r2SCAN gives trigonal Sc2Zr2Al4C7 in P-3m1 a heat of formation of -0.50 eV atom⁻¹.